Q: What does r2SCAN give for BaSr2Zr2PbO9 [P3m1, No. 156] (remark: doubtful: the cell and its end members may not have kept one structure)?
A: The energy of mixing from Ba3Zr2PbO9 and Sr3Zr2PbO9 in the P-3m1 structure is 0.459 meV/atom.

Q: What does PBEsol give for Ba2SrZr2PbO9 [P-3m1, No. 164] (remark: doubtful: the cell and its end members may not have kept one structure)?
A: The energy of mixing from Ba3Zr2PbO9 and Sr3Zr2PbO9 in the P-3m1 structure is -0.391 meV/atom.